Computed values

Within DFT (r2SCAN), cubic MnSc2H6 (110) (Fm-3m) is found to have a workfunction of 3.3 eV.
Within DFT (r2SCAN), orthorhombic Sc3P2S (103) (Immm) is found to have a workfunction of 3.4 eV.
monoclinic GaCo2Fe8 (010) (C2/m) was studied in DFT (r2SCAN), where its workfunction equals 3.8 eV.
orthorhombic Ga2NiCa (041) (Cmcm) (no spin) was studied in DFT (r2SCAN), where its workfunction equals 3.5 eV.
orthorhombic AlZr4N2 (110) (Cmcm) was studied in DFT (r2SCAN), where its workfunction equals 3.0 eV.
AuCu3-type Pd3Mg (110) was studied in DFT (r2SCAN), where its workfunction equals 4.5 eV.
The (112) surface of MgRu4Si3 (P4/mmm) was studied in DFT (r2SCAN), where its workfunction equals 4.6 eV.
hexagonal AlY4N3 (10-12) (P63/mmc) was studied in DFT (r2SCAN), where its workfunction equals 2.8 eV.
The (10-14) surface of LaMg2Ni9 (R-3m) was studied in DFT (r2SCAN), where its workfunction equals 3.9 eV.
hexagonal IrNiZr (10-12) (P63/mmc) (no spin) was studied in DFT (r2SCAN), where its workfunction equals 4.3 eV.
Within DFT (r2SCAN), rhombohedral W13Ti3 (11-20) (R-3m) is found to have a workfunction of 4.8 eV.
tetragonal Ni8Si (301) (I4/mmm) was studied in DFT (r2SCAN), where its workfunction equals 5.0 eV.
triclinic CuZr6O (1-11) (P-1) was studied in DFT (r2SCAN), where its workfunction equals 3.5 eV.
hexagonal Sc3GeN2 (10-10) (P63/mmc) was studied in DFT (r2SCAN), where its workfunction equals 2.9 eV.
monoclinic InPd2Ca2 (111) (C2/c) was studied in DFT (r2SCAN), where its workfunction equals 2.7 eV.
Within DFT (r2SCAN), α-molybdenum disilicide (001) (I4/mmm) is found to have a workfunction of 4.6 eV. In the lab, MoSi2 (I4/mmm) shows a work function of 4.73 eV.
CsCl-type ruthenium monosilicide (210) (Pm-3m) was studied in DFT (r2SCAN), where its workfunction equals 4.7 eV.
Within DFT (r2SCAN), orthorhombic NiFe2 (001) (Cmcm) is found to have a workfunction of 4.5 eV.
The (001) surface of KHf3Te6 (C2/m) was studied in DFT (r2SCAN), where its workfunction equals 2.2 eV.
Within DFT (r2SCAN), orthorhombic Mo3Ta (103) (Immm) is found to have a workfunction of 3.9 eV.
rhombohedral Zr3N2 (11-26) (R-3c) was studied in DFT (r2SCAN), where its workfunction equals 2.9 eV.
Within DFT (PBEsol), hexagonal Be2Hf (11-22) (P6/mmm) is found to have a workfunction of 4.0 eV.
Within r2SCAN+rVV10, tetragonal ZnPrCa2 (116) (I4/mmm) is found to have a workfunction of 3.0 eV.
Within DFT (r2SCAN), monoclinic Sc6AsS5 (131) (C2/m) is found to have a workfunction of 2.9 eV.
tetragonal ordered Hf0.2Zr0.8C (001) (I4/mmm) was studied in DFT (r2SCAN), where its workfunction equals 4.0 eV.
orthorhombic ZnY3N (001) (Pnma) was studied in DFT (r2SCAN), where its workfunction equals 2.5 eV.
Within DFT (r2SCAN), tetragonal Pd4SrSb2 (201) (P42/mnm) is found to have a workfunction of 4.0 eV.
tetragonal AlOs5Hf4 (103) (P4/mmm) was studied in DFT (r2SCAN), where its workfunction equals 4.3 eV.
Within DFT (r2SCAN), tetragonal PdYLiGe2 (112) (I-4m2) is found to have a workfunction of 4.1 eV.
corundum-type vanadium sesquioxide (10-14) (R-3c) was studied in DFT (r2SCAN), where its workfunction equals 4.4 eV. When V2O3 (R-3c) is measured, the work function is 4.9 eV (average for clean surface).
Within DFT (r2SCAN), monoclinic NiAg2F6 (10-2) (P21/c) is found to have a workfunction of 6.9 eV.
Within DFT (r2SCAN), tetragonal Rh3LaP (110) (I4mm) is found to have a workfunction of 3.7 eV.